- Dy6WO12 (space group R-3): hybrid DFT (HSE06) (remark: 4f levels left out) computed E<sub>gap</sub> 4.42 eV
- tetragonal Cu<sub>3</sub>AsSe<sub>4</sub>(112) slab (space group I-42m): DFT (r2SCAN) surface energy σ 0.33 J/m2
- tetragonal IrHf<sub>2</sub>N<sub>2</sub>(110) slab (space group I4/mmm): DFT (r2SCAN) surface energy σ 1.72 J/m2
- tetragonal ZnSrPF (space group P4/nmm): r²SCAN+rVV10 mass density 4.71 g cm⁻³, energy above the convex hull of competing phases -14 meV/atom, atomization energy per atom 4.15 eV atom⁻¹
- tetragonal TaYGe (space group P4/nmm): DFT (r2SCAN) heat of formation -0.70 eV atom⁻¹
- orthorhombic Bi<sub>2</sub>PdCa<sub>3</sub> (space group Pnma): DFT (r2SCAN) bulk modulus K 42 GPa
- Cd3BeTe4 (space group I-42m): the study of doping limits (r²SCAN, against HSE06's band edges) n-type doping limit below the conduction band minimum 0.20 eV, E<sub>F</sub> − E<sub>V</sub> at the p-type doping limit -0.41 eV
- tetragonal MgBaSi(001) slab (space group P4/nmm): DFT (r2SCAN) work function Φ 1.58 eV
- cubic Ir<sub>3</sub>Th(111) slab (space group Pm-3m): DFT (r2SCAN) work function Φ 3.80 eV
- monoclinic RhAgTe<sub>4</sub> (space group P2<sub>1</sub>/c), slab: large: DFT (r2SCAN) (remark: +4.17 eV on another face) *OOH adsorption energy ΔE from r2SCAN 3.73 eV
- rhombohedral ZrHfN<sub>2</sub> (space group R-3m), temperature: 1600: PET-MAD, by classical dynamics mean α<sub>L</sub> (300–1600 K) from uMLIP molecular dynamics 8.4 10⁻⁶/K
- In2AsP (space group P-4m2): DFT (r2SCAN) computed E<sub>gap</sub> 0.51 eV